DFT results

| compound | symmetry | case | functional | remark | result |
|---|---|---|---|---|---|
| monoclinic ZrO₂ | P2₁/c | Sr on the Zr site neighboring C on the O site, charge -2, on the O site with 4 Zr at 2.15 to 2.27 Å, atom: Sr with 6 O at 2.30 to 2.50 Å and 1 C at 2.54 Å, part of the defect | r²SCAN ΔSCF | such values missed their lab check, which had only other elements | core-level Sr 3d binding-energy shift (relative to Sr on Zr's site at charge -2) 0.27 eV; initial-state part of the Sr 3d shift (relative to Sr on Zr's site at charge -2) 0.37 eV; final-state (screening) part of the Sr 3d shift (relative to Sr on Zr's site at charge -2) -0.10 eV |
| HfZrO₄ | Pc | Sr on the Hf site neighboring N on the O site, polar orthorhombic phase, Hf and Zr in alternate (001) planes, charge +1, on the O site with 2 Hf at 2.04 to 2.13 Å and 1 Zr at 2.17 Å, atom: Sr with 7 O at 2.27 to 2.81 Å and 1 N at 2.41 Å, part of the defect | PBEsol ΔSCF on r²SCAN geometries | such values missed their lab check, which had only other elements | core-level Sr 3d binding-energy shift (relative to Sr on Hf's site at charge -2) 1.14 eV |